When adsorbed RuOF₄ on Ru(0001) with preadsorbed Si at 11.8 atoms/nm² (lateral cell area: 1.02 nm²) is calculated with rev-vdW-DF2 (remark: this method missed its lab check on clean surfaces; the surface itself rearranges; an adsorbed state may be short-lived; it may split as it lands; the layer has a lower arrangement that the search missed), the chemisorption or physisorption energy (negative if bound) is -6.94 eV and the adsorption energy difference from the bare surface (positive if weaker) is -2.34 eV.